DFT results

At the DFT-HSE06 level, Mn<sub>2</sub>S<sub>3</sub> in R-3c (at 6 GPa) shows a net spin moment of 0.00 Bohr magnetons per atom.
At the DFT-r2SCAN level, Pb<sub>2</sub>ZnWO<sub>6</sub> in I4/m shows an average volume per atom of 12.8 Å3/atom.
At the PET-MAD-S 1.6 (machine-learned potential) level, TlLiZnS<sub>2</sub> in I-4m2 shows a formation energy per atom of -0.98 eV per atom.
According to DFT-r2SCAN, YNiAl<sub>2</sub> in Cmcm has a mean density of states in a window of roughly ±0.2 eV centred on E<sub>F</sub> of 0.403 states/eV per atom.
According to PET-OMat-S (machine-learned potential), LaGa<sub>2</sub> in P6/mmm (+2% uniaxial strain along [1-100]) has an E(ε) − E(0) of 3.461 meV atom⁻¹ and a σ<sub>uniaxial</sub> (tensile > 0) of 2.298 GPa.
At the DFT-HSE06 level, AgNaIn<sub>2</sub>S<sub>4</sub> in I-42m shows a formation energy per atom of -0.75 eV per atom.
At the HSE06+D3(BJ) level, C<sub>6</sub>H<sub>4</sub>S<sub>4</sub> in P-1 (at 1.5 GPa) shows a computed minimum direct energy gap of 2.457 eV and a harmonic mean of the directional hole effective masses of 1.880 m_0.
According to DFT-HSE06, Nb<sub>11</sub>W in Immm (at 5 GPa) has a computed bandgap energy of 0.00 eV.